DFT results

Calculations on Cr3Nb2N5 (P-6m2, no. 187) with RPA@r2SCAN yield a formation energy of -0.65 eV per atom.
With PBEsol, we obtain for TiBa6O8 (Fm-3m, no. 225) a formation energy of -2.76 eV per atom.
Calculations on Cu2Fe5V (I4/mmm, no. 139) with rMS-RPBEl (remark: doubtful: it includes the strain energy of another functional's geometry) yield a formation energy of 0.04 eV per atom.
With MACE-MPA-0 (machine-learned potential), we obtain for CoIrSi4 (R-3m, no. 166) a formation energy of -0.48 eV per atom.
Calculations on Pb6Se5Te (P-3m1, no. 164) with PBEsol yield a formation energy of -0.51 eV per atom.
Calculations on PdSi2 (Pnnm, no. 58) with OFR2 yield a formation energy of -0.22 eV per atom.
Calculations on SrP6 (Fddd, no. 70) with PBEsol yield a formation energy of -0.20 eV per atom.
Calculations on Ga3Nb2Ti (Cmmm, no. 65) with HSE06 yield a formation energy of -0.43 eV per atom.
With rev-vdW-DF2, we obtain for ordered In0.6Ga0.4As0.2Sb0.8 (Imm2, no. 44) (remark: doubtful: it includes the strain energy of another functional's geometry) a formation energy of -0.10 eV per atom.
With PBEsol, we obtain for NbRu2 (P63/mmc) a formation energy of -0.08 eV per atom.
With optPBE-vdW, we obtain for 3R-NbS2 a formation energy of -1.21 eV per atom. As measured, NbS2 (phase not stated) has a formation enthalpy of -356 kJ/mol (298.15 K).
With r2SCAN, we obtain for Ga4N2AsSb (P-4m2, no. 115) a formation energy of -0.06 eV per atom.